DFT results

Sr2Ag2AsPb (space group P-6m2), (11-20) surface, 7.1 Å film | DFT-PBE | calculated bandgap 0.00 eV